DFT results

C dangling bond back-bonded to three Si atoms near the interface of SiO2 on the polar faces of 4H-SiC (model 3), 4H-SiC(000-1) C-face/SiO2, interface no. 2, 0.9 Å on the semiconductor side | TASK (remark: one site in one model; the same calculation in HSE06 failed its lab check) | Et − Ev (0/-1), 4H-SiC 1.28 eV